Computed values

Al(CH3)ClI* dissociation to Al(CH3)I* + Cl* on the Al3Sc(111) surface exposing both Al and Sc | harmonic transition-state theory on RPBE//rev-vdW-DF2 | log10 of the rate constant of the forward reaction in s⁻¹ at 200 °C 9.0 | log10 of the rate constant of the forward reaction in s⁻¹ at 300 °C 9.6 | log10 of the rate constant of the forward reaction in s⁻¹ at 400 °C 10.1 | log10 kb (s⁻¹ per site, unit coverages) at 300 °C 9.3 | log10 of the reactive uptake coefficient per gas-surface collision at T = 300 °C 0.0
the reaction SiCl2I* → SiCl2* + I* on Si-terminated C54-TiSi2(111) | harmonic transition-state theory on r2SCAN+rVV10//rev-vdW-DF2 (remark: the same calculation in rev-vdW-DF2 missed its lab check on barriers) | log10 of the rate constant of the forward reaction in s⁻¹ at 200 °C 11.6 | log10 of the rate constant of the forward reaction in s⁻¹ at 300 °C 11.8 | log10 of the rate constant of the forward reaction in s⁻¹ at 400 °C 11.9 | log10 kb (s⁻¹ per site, unit coverages) at 300 °C 9.8
breakdown of CH3NH already adsorbed on Al/Ni-terminated NiAl(110) into CH3* and NH* | harmonic transition-state theory on RPBE//rev-vdW-DF2 | log10 of the rate constant of the forward reaction in s⁻¹ at 200 °C -4.6 | log10 of the rate constant of the forward reaction in s⁻¹ at 300 °C -1.5 | log10 of the rate constant of the forward reaction in s⁻¹ at 400 °C 0.7 | log10 kb (s⁻¹ per site, unit coverages) at 300 °C -1.0
reaction Ir(MeCp)(chd)* + O* → Ir(chd)* + cyclo[C(CH3)(O)CHCHCHCH]* on Ir(211), chd: 1,3-cyclohexadiene | harmonic transition-state theory on RPBE//rev-vdW-DF2 (remark: the saddle is only one stage's, and another may be higher; a much lower path may exist; DFT didn't follow the whole path) | log10 k_fwd (s⁻¹ per site, unit coverages) at 200 °C -22.3 | log10 k_fwd (s⁻¹ per site, unit coverages) at 300 °C -16.0 | log10 k_fwd (s⁻¹ per site, unit coverages) at 400 °C -11.6 | log10 kb (s⁻¹ per site, unit coverages) at 300 °C -21.0